- tetragonal WMoRuO₉ [P4mm]: LDA density of states within about 0.4 eV of the Fermi level 0.298 states/eV per atom
- monoclinic Mg₂HgIn₂Si [Pm]: GGA-PBEsol density of states within about 0.4 eV of the Fermi level 0.362 states/eV per atom